| Crystal | Symmetry | Method | Result |
|---|---|---|---|
| ZnZr<sub>2</sub>B<sub>2</sub> | Cmmm | r2SCAN meta-GGA | average Bader charge of Zr 1.51 e; average Bader charge of Zn -0.83 e; average Bader charge of B -1.10 e |
| Au<sub>5</sub>Ni<sub>2</sub>La<sub>5</sub> | C2/m | r2SCAN meta-GGA | average Bader charge of La 1.51 e; average Bader charge of Ni -0.54 e; average Bader charge of Au -1.29 e |
| Zn<sub>3</sub>Ir<sub>2</sub>Zr<sub>3</sub> | P-62m | r2SCAN meta-GGA | average Bader charge of Zr 1.62 e; average Bader charge of Ir -1.91 e; average Bader charge of Zn -0.34 e |
| ordered Mg<sub>0.75</sub>Cd<sub>0.25</sub>Cl<sub>2</sub> | R-3m | r²SCAN+rVV10 | average Bader charge of Mg 1.74 e; average Bader charge of Cd 1.21 e; average Bader charge of Cl -0.80 e |